amorphous In-Ga-Zn-O (In:Ga:Zn = 5:1:6), In atom (bonded to 6 O; 3.72 Å from the defect) at an O vacancy (charge +2; the missing O was bonded to 1 In and 3 Zn; nearest metals Zn at 2.2 Å, In at 2.3 Å, Zn at 2.3 Å, Zn at 2.9 Å and Zn at 3.7 Å) / r2SCAN meta-GGA (remark: not checked against measurements; a learned potential made the glass; includes a lasting rearrangement of the glass; without the cell's charged background, about 0.2 eV higher per unit of positive charge; with the core hole its sign may differ) / initial-state In 1s binding-energy shift (relative to its element's mean in the defect-free film) 0.19 eV / initial-state In 1s binding-energy shift (relative to the same atom without the defect) 0.17 eV
amorphous In-Ga-Zn-O (In:Ga:Zn = 3:2:1), In atom (bonded to 6 O; 3.58 Å from the defect) at an O vacancy (charge +2; the missing O was bonded to 1 In, 2 Ga and 1 Zn; nearest metals Zn at 2.4 Å, Ga at 2.5 Å, In at 2.8 Å, Ga at 2.9 Å and Ga at 3.5 Å) / r2SCAN meta-GGA (remark: not checked against measurements; a learned potential made the glass; without the cell's charged background, about 0.2 eV higher per unit of positive charge; with the core hole its sign may differ) / initial-state In 1s binding-energy shift (relative to its element's mean in the defect-free film) 0.22 eV / initial-state In 1s binding-energy shift (relative to the same atom without the defect) 0.04 eV
amorphous In-Ga mixed oxide with a molar In-to-Ga ratio of 2:1, In atom (bonded to 5 O; 3.66 Å from the defect) at interstitial H (charge -1; as a hydroxyl; nearest metals In at 2.5 Å, In at 2.7 Å, In at 2.7 Å, In at 2.7 Å and In at 2.8 Å) / r2SCAN meta-GGA (remark: not checked against measurements; a learned potential made the glass; metals trap two of the electrons, and in HSE06 such forms are almost never as stable as charge +1; includes a lasting rearrangement of the glass; without the cell's charged background, about 0.2 eV higher per unit of positive charge; with the core hole its sign may differ) / initial-state In 1s binding-energy shift (relative to its element's mean in the defect-free film) 0.17 eV / initial-state In 1s binding-energy shift (relative to the same atom without the defect) -0.03 eV
amorphous In-Ga mixed oxide with a molar In-to-Ga ratio of 3:1, In atom (bonded to 5 O; 3.73 Å from the defect) at interstitial H (charge -1; as a hydroxyl; nearest metals In at 2.3 Å, In at 2.4 Å, In at 2.7 Å, In at 2.9 Å and In at 2.9 Å) / r2SCAN meta-GGA (remark: not checked against measurements; a learned potential made the glass; metals trap two of the electrons, and in HSE06 such forms are almost never as stable as charge +1; without the cell's charged background, about 0.2 eV higher per unit of positive charge; with the core hole its sign may differ) / initial-state In 1s binding-energy shift (relative to its element's mean in the defect-free film) -0.51 eV / initial-state In 1s binding-energy shift (relative to the same atom without the defect) -0.18 eV
amorphous In-Ga-Zn oxide (In:Ga:Zn = 4:2:3), In atom (bonded to 6 O; 3.96 Å from the defect) at an O vacancy with one H 3.5 Å away (charge -1; as H on metal; the missing O was bonded to 3 In and 1 Zn; the metals nearest to the vacant site are In at 1.9 Å, In at 2.2 Å, In at 2.2 Å, In at 2.4 Å and Zn at 2.9 Å) / r2SCAN meta-GGA (remark: not checked against measurements; a learned potential made the glass; it may ionize in a larger cell; metals trap two of the electrons, and in HSE06 such forms are almost never as stable as charge +1; without the cell's charged background, about 0.2 eV higher per unit of positive charge; with the core hole its sign may differ) / initial-state In 1s binding-energy shift (relative to its element's mean in the defect-free film) -0.07 eV / initial-state In 1s binding-energy shift (relative to the same atom without the defect) -0.10 eV
amorphous In-Zn mixed oxide with a molar In-to-Zn ratio of 1:1, In atom (bonded to 5 O; 2.58 Å from the defect) at interstitial H (charge +1; as a hydroxyl; nearest metals In at 2.6 Å, In at 2.7 Å, In at 2.7 Å, In at 2.8 Å and In at 2.9 Å) / r2SCAN meta-GGA (remark: not checked against measurements; a learned potential made the glass; without the cell's charged background, about 0.2 eV higher per unit of positive charge; with the core hole its sign may differ) / initial-state In 1s binding-energy shift (relative to its element's mean in the defect-free film) 0.12 eV / initial-state In 1s binding-energy shift (relative to the same atom without the defect) 0.27 eV
amorphous In-Ga-Zn-O (In:Ga:Zn = 2:1:3), In atom (neighbours O at 2.18, 2.22, 2.22, 2.25 and 2.44 Å; H at 1.79 Å; nearest metal Zn at 3.00 Å; 1.79 Å from the defect) at an O vacancy holding one H (charge -1; as H on metal; the missing O was bonded to 3 In; nearest metals In at 2.1 Å, In at 2.6 Å, In at 2.6 Å, Ga at 2.6 Å and Ga at 3.1 Å) / r2SCAN meta-GGA (remark: not checked against measurements; a learned potential made the glass; the structure isn't a minimum in HSE06; it may ionize in a larger cell; metals trap two of the electrons, and in HSE06 such forms are almost never as stable as charge +1; without the cell's charged background, about 0.2 eV higher per unit of positive charge; with the core hole its sign may differ) / initial-state In 1s binding-energy shift (relative to its element's mean in the defect-free film) 0.30 eV / initial-state In 1s binding-energy shift (relative to the same atom without the defect) 0.16 eV
amorphous In-Ga-Zn-O (In:Ga:Zn = 2:1:1), In atom (bonded to 6 O; 3.27 Å from the defect) at interstitial H (charge +1; as a hydroxyl; nearest metals Zn at 2.5 Å, In at 2.5 Å, Ga at 2.7 Å, In at 2.7 Å and In at 2.9 Å) / r2SCAN meta-GGA (remark: not checked against measurements; a learned potential made the glass; includes a lasting rearrangement of the glass; without the cell's charged background, about 0.2 eV higher per unit of positive charge; with the core hole its sign may differ) / initial-state In 1s binding-energy shift (relative to its element's mean in the defect-free film) -0.27 eV / initial-state In 1s binding-energy shift (relative to the same atom without the defect) 0.14 eV
amorphous In-Ga-Zn-O (In:Ga:Zn = 4:1:1), In atom (neighbours O at 2.08, 2.12, 2.18, 2.23 and 2.62 Å; H at 1.84 Å; nearest metal In at 2.96 Å; 1.84 Å from the defect) at an O vacancy holding one H (charge +1; as H on metal; the missing O was bonded to 3 In; nearest metals In at 2.1 Å, In at 2.2 Å, In at 2.9 Å, In at 3.7 Å and In at 3.7 Å) / r2SCAN meta-GGA (remark: not checked against measurements; a learned potential made the glass; without the cell's charged background, about 0.2 eV higher per unit of positive charge; with the core hole its sign may differ) / initial-state In 1s binding-energy shift (relative to its element's mean in the defect-free film) 0.15 eV / initial-state In 1s binding-energy shift (relative to the same atom without the defect) 0.24 eV
amorphous In-Ga-Zn-O (In:Ga:Zn = 2:1:2), In atom (bonded to 5 O; 2.78 Å from the defect) at an O vacancy holding one H (charge +1; as H on metal; the missing O was bonded to 1 In and 3 Zn; nearest metals Zn at 1.9 Å, Zn at 2.3 Å, Zn at 2.5 Å, In at 2.8 Å and Zn at 3.8 Å) / r2SCAN meta-GGA (remark: not checked against measurements; a learned potential made the glass; without the cell's charged background, about 0.2 eV higher per unit of positive charge; with the core hole its sign may differ) / initial-state In 1s binding-energy shift (relative to its element's mean in the defect-free film) 0.57 eV / initial-state In 1s binding-energy shift (relative to the same atom without the defect) 0.11 eV
amorphous In-Zn mixed oxide with a molar In-to-Zn ratio of 1:5, In atom (with a share of the trapped electrons; neighbours O at 2.18, 2.22 and 2.24 Å; H at 2.45 Å; nearest metal Zn at 2.98 Å; 1.72 Å from the defect) at an O vacancy holding one H (charge -1; as H on metal; the missing O was bonded to 2 In and 1 Zn; nearest metals In at 1.7 Å, Zn at 1.8 Å, In at 2.6 Å, Zn at 2.8 Å and In at 3.0 Å) / r2SCAN meta-GGA (remark: not checked against measurements; a learned potential made the glass; it may ionize in a larger cell; metals trap two of the electrons, and in HSE06 such forms are almost never as stable as charge +1; without the cell's charged background, about 0.2 eV higher per unit of positive charge; with the core hole its sign may differ) / initial-state In 1s binding-energy shift (relative to its element's mean in the defect-free film) 0.20 eV / initial-state In 1s binding-energy shift (relative to the same atom without the defect) 0.20 eV
amorphous In-Zn mixed oxide with a molar In-to-Zn ratio of 5:1, In atom (bonded to 5 O; 3.98 Å from the defect) at an O vacancy holding one H (charge +1; as H on metal; the missing O was bonded to 3 In; nearest metals In at 1.9 Å, In at 2.0 Å, In at 2.1 Å, In at 3.6 Å and In at 3.7 Å) / r2SCAN meta-GGA (remark: not checked against measurements; a learned potential made the glass; without the cell's charged background, about 0.2 eV higher per unit of positive charge; with the core hole its sign may differ) / initial-state In 1s binding-energy shift (relative to its element's mean in the defect-free film) 0.07 eV / initial-state In 1s binding-energy shift (relative to the same atom without the defect) 0.00 eV